Within r²SCAN+rVV10, Y$_{4}$GaTe$_{2}$S in No. 10 is found to have a colour parameter L* of 62, a CIELAB a* (+ red, − green) of 2, a color parameter b* of 3 and a CIE 1976 a,b chroma of 3.
Within r²SCAN+U, MnAm$_{2}$SbO$_{7}$ in No. 74 is found to have an average volume per atom of 12.9 Å3/atom.
Within r2SCAN, Sc$_{3}$AgAl$_{2}$ in No. 123 is found to have an avg. Bader charge (Sc) of 1.37 e, an avg. Bader charge (Ag) of -1.36 e and an avg. Bader charge (Al) of -1.37 e.
Within r²SCAN+rVV10 shifted to the HSE06 gap, Pb$_{2}$SBr$_{2}$ in No. 63 is found to have a real part of the refractive index for E ∥ a at 589 nm of 2.74, a refractive index for 589 nm light polarised parallel to the b-axis of 2.71 and a refractive index along the c axis at 589 nm of 2.70.